Calculated properties

Compound  Space group  Case  Method  Result
orthorhombic Ni2W  Cmcm  biaxially strained by +1% in the (001) plane  MACE-MPA-0 (machine-learned potential)  volume 12.7 Å3/atom
C5H12N2S  P21/c  -  HSE06+D3(BJ)  calculated energy band gap 5.08 eV
tetragonal HfMn2Zn3  P4/mmm  lattice parameters set to HfTi2Zn3 values  r2SCAN meta-GGA  electronic density of states near the Fermi level (within about 0.2 eV) 0.567 states/eV per atom; spin polarization near the Fermi level -20.05 %; Hill shear modulus 39.62 GPa; aggregate Young's modulus Y (VRH) 102.4 GPa; second-order elastic constant C11 102.9 GPa; second-order elastic constant C12 79.67 GPa
RhAgRu6  P2/m  -  GGA-PBEsol  formation energy from the elements 0.22 eV per atom
monoclinic Cd4PbS3Te2  Cm  -  r2SCAN meta-GGA  average distance from the Pb site to its 4 nearest neighbors 3.034 Å
TiMnFe2  P4/mmm  -  MACE-MPA-0 (machine-learned potential)  volume 12.5 Å3/atom
Ba2MnZn2As2O2  I4/mmm  spins ferromagnetic  GGA-PBEsol  volume 18.5 Å3/atom
Ti2Nb2C3  C2/m  -  PET-MAD-S 1.6 (machine-learned potential)  lowest zone-center optical phonon frequency (negative if imaginary) 199.1 cm^-1
cubic BaHfO6ScSr  F-43m  -  r2SCAN meta-GGA  formation energy from the elements -3.33 eV per atom
tetragonal C6Si5Zr  P-4m2  -  GGA-PBEsol  lowest zone-center optical phonon frequency (negative if imaginary) 76.21 cm^-1
monoclinic S4Se4SiSn3  P2/m  biaxially strained by +0.75% in the (100) plane  HSE06+D3  longest S–X distance (X = first-shell neighbor) 2.576 Å; strain perpendicular to the (100) plane -0.569 %
monoclinic GaInO3  P2/m  -  GAM  formation energy from the elements -1.40 eV per atom